Simulation summary

Bi1 Ce8 O24 Th3 (P2/m) was studied in DFT-r2SCAN, where its bulk modulus K equals 187 GPa.
Within r²SCAN+rVV10, Cs1 Ge4 Ir4 Y1 (P4/mmm) is found to have a bulk modulus K of 73 GPa.
Cu2 Li2 Se1 Si1 Te3 (Cm) was studied in DFT-r2SCAN, where its bulk modulus K equals 48 GPa.
Within DFT-r2SCAN, Al1 Na1 Rh2 (Fm-3m) is found to have a bulk modulus K of 139 GPa.
Within r²SCAN+rVV10, CrSi2-type niobium digermanide is found to have a bulk modulus K of 159 GPa.
Bi2 Hg2 Pd1 Pt1 (P-1) was studied in r²SCAN+rVV10, where its bulk modulus K equals 87 GPa.
B3 Hf2 (Cmcm) was studied in DFT-r2SCAN, where its bulk modulus K equals 231 GPa.
Ca1 S2 Sr1 (R-3m) was studied in r²SCAN+rVV10, where its bulk modulus K equals 58 GPa.
Within r²SCAN+rVV10, Ga1 In3 S2 Se4 (I41/amd) is found to have a bulk modulus K of 53 GPa.
Within DFT-r2SCAN, Al1 O3 Ti1 (R-3) is found to have a bulk modulus K of 237 GPa.
Within r²SCAN+U, CuCoAl2O6 (R3) is found to have a bulk modulus K of 232 GPa.
Within DFT-r2SCAN, Ca2 O6 Rh1 Sc1 (P21/c) is found to have a bulk modulus K of 167 GPa.
Gd6CmO12 (R-3) was studied in DFT-r2SCAN, where its bulk modulus K equals 141 GPa.
Al3 Fe4 Ga1 (Cmmm) was studied in DFT-r2SCAN, where its bulk modulus K equals 126 GPa.
strontium metatantalate (P-31m) was studied in DFT-r2SCAN, where its bulk modulus K equals 105 GPa.
Within DFT-r2SCAN, La1 Ni2 Pt3 (P6/mmm) is found to have a bulk modulus K of 171 GPa.
Within DFT-r2SCAN, Mg2 O8 Sn3 (P4332) is found to have a bulk modulus K of 110 GPa.
Within DFT-r2SCAN, Hf1 N3 Th1 Y1 (P3m1) is found to have a bulk modulus K of 201 GPa.
Within r²SCAN+U, Ba4 Cu3 O7 (I-43m) is found to have a bulk modulus K of 102 GPa.
Within DFT-r2SCAN, In3 Ni2 Sr3 (C2/m) is found to have a bulk modulus K of 39 GPa.
Li2 O12 Pb1 W3 (P2/c) was studied in r²SCAN+U, where its bulk modulus K equals 103 GPa.
Hf4Ge5Se5 (I4/mmm) was studied in r²SCAN+rVV10, where its bulk modulus K equals 95 GPa.
Hg1 Mg1 Te2 (F-43m) was studied in r²SCAN+rVV10, where its bulk modulus K equals 41 GPa.
Hf8 N1 (P-3m1) was studied in DFT-r2SCAN, where its bulk modulus K equals 126 GPa.
Within DFT-r2SCAN, CuCdGaS3 (Cm) is found to have a bulk modulus K of 74 GPa.
Ca1 Ir2 Si2 (P4/nmm) was studied in DFT-r2SCAN, where its bulk modulus K equals 165 GPa.
Within DFT-r2SCAN, Rb3Bi2(PO4)3 (Ia-3d) is found to have a bulk modulus K of 84 GPa.
Lu2 O7 Pb2 (Fd-3m) was studied in DFT-r2SCAN, where its bulk modulus K equals 164 GPa.
orthorhombic barium indate was studied in DFT-r2SCAN, where its bulk modulus K equals 103 GPa.
Within DFT-r2SCAN, Au8 Cu2 Pd5 Zr5 (P2/c) is found to have a bulk modulus K of 163 GPa.
Pd2TiIn (Fm-3m) was studied in DFT-r2SCAN, where its bulk modulus K equals 158 GPa.
As2 C5 Hf6 (P-3m1) was studied in r²SCAN+rVV10, where its bulk modulus K equals 204 GPa.